Calculated properties

| Formula | System | Theory | Remark | Work of adhesion (between the RuO2 and the upper Ru) [J/m²] |
|---|---|---|---|---|
| hcp Ru(0001) / 12 atomic planes of O-terminated rutile RuO2(100) / hcp Ru(0001) junction | lowest layer listed first, matched at 12:5:12 surface cells, strain within 3%, close-packed rows parallel | DFT (r2SCAN) | this method missed its lab check; an idealized interface; a layer is distorted or partly rebuilt; a lower structure may exist | 2.38 |